First-principles data

* MgCdZn2Se4 (space group P3m1, #156), In_{Zn} defect (site 1 of 2), 1 in 8: LDA (remark: doubtful: the moment doesn't fit the electron count, so bands are partly filled on this k-mesh) net μ_spin per cell 0.555 Bohr magnetons, largest atomic spin magnetic moment 0.121 Bohr magnetons
* In4GaAl2N7 (space group Cm, #8), Hg_{In} defect (site 1 of 4), 1 in 8: DD-RSH-CAM (remark: doubtful) net μ_spin per cell 1 Bohr magnetons, largest atomic spin magnetic moment 0.282 Bohr magnetons
* Mg2GaHg5Te8 (space group P1, #1), close pair: r2SCAN+D4 (remark: doubtful) net μ_spin per cell 0.500 Bohr magnetons, largest atomic spin magnetic moment 0.067 Bohr magnetons
* TeOF2 (space group Pca2_1, #29), N_{O} defect, 25% N: rVV10 net μ_spin per cell 1 Bohr magnetons, largest atomic spin magnetic moment 0.673 Bohr magnetons
* Mo2CrS2Se4 (space group P3m1, #156), As_{Se} defect (site 2 of 4), 1 in 16: LDA (remark: doubtful) net μ_spin per cell 0.000 Bohr magnetons, largest atomic spin magnetic moment 0.000 Bohr magnetons
* alpha-rubidium azide, Ba_{Rb} defect, 1 in 8: LDA (remark: doubtful) net μ_spin per cell 0.006 Bohr magnetons, largest atomic spin magnetic moment 0.001 Bohr magnetons
* Cd3PCl3 (space group Pm, #6), Li_{Cd} defect (site 2 of 3), 1 in 12: AM05 (remark: doubtful) net μ_spin per cell 0.333 Bohr magnetons, largest atomic spin magnetic moment 0.100 Bohr magnetons
* Mg3MoO6 (space group R3), neutral Mg vacancy (site 3 of 3), 70-atom cell: PBEsol net μ_spin per cell 2 Bohr magnetons, largest atomic spin magnetic moment 0.204 Bohr magnetons
* Hg2Zn5S6Te (space group R3m, #160), Bi_{S} defect (site 2 of 6), 1 in 18: r2SCAN (remark: doubtful: the moment doesn't fit the electron count, so bands are partly filled on this k-mesh) net μ_spin per cell 0.558 Bohr magnetons, largest atomic spin magnetic moment 0.123 Bohr magnetons
* ceria (CeO2) (space group Fm-3m), neutral O vacancy, 48-atom cell: r2SCAN net μ_spin per cell 2 Bohr magnetons, largest atomic spin magnetic moment 0.170 Bohr magnetons
* Ba6HfO8 (space group Fm-3m), neutral O vacancy (6-fold site), 30-atom cell: r2SCAN (remark: doubtful: the moment doesn't fit the electron count, so bands are partly filled on this k-mesh) net μ_spin per cell 0.792 Bohr magnetons, largest atomic spin magnetic moment 0.032 Bohr magnetons
* cubic hafnium pyrovanadate (space group Pa-3, #205), Ag_{V} defect, 1 in 8: PBEsol net μ_spin per cell 2 Bohr magnetons, largest atomic spin magnetic moment 0.648 Bohr magnetons
* Ba2LaRuO6 (space group P-1, #2), neutral V_{Ba} defect, 30-atom cell: PBEsol (remark: not the ground state; doubtful) net μ_spin per cell 3.013 Bohr magnetons, largest atomic spin magnetic moment 1.290 Bohr magnetons
* delafossite copper gallium oxide, Mo_{Ga} defect, 25% Mo: PBEsol+SOC net μ_spin per cell 2.995 Bohr magnetons, largest atomic spin magnetic moment 2.375 Bohr magnetons, maximum absolute m_orb over all atomic sites 0.059 Bohr magnetons
* CNAS (Ca3Al3Si2NbO14), Pb_{Al} defect, 1 in 6: mTASK net μ_spin per cell 1 Bohr magnetons, largest atomic spin magnetic moment 0.285 Bohr magnetons
* CrRh7 (space group Fm-3m, #225), Mo_{Cr} defect, 1 in 4: PBEsol (remark: doubtful) net μ_spin per cell 5.636 Bohr magnetons